Y3C4S (space group I4/mmm, no. 139) was studied in r²SCAN, where its formation enthalpy equals -0.85 eV atom⁻¹.